First-principles data

Formula, Space group, System, Theory, Result
(100) As₂BaMgSr surface, Cmc2₁, 9.0 Å thick, r²SCAN, calculated electronic band gap 0.92 eV
CaRh2GeP, I4mm, "In substituting for Ge, 20% In", LDA, DOS near E_F (about ±0.4 eV) 0.482 states/eV per atom
InSiO3, P-31m, -, MACE-MPA-0 (machine-learned potential), mean atomic volume 14.1 Å³ per atom
SeTe₂, R3m, -, LDA, calculated width of the largest electronic gap close to E_F 0.367 eV; calculated electronic gap between occupied and empty levels 0.367 eV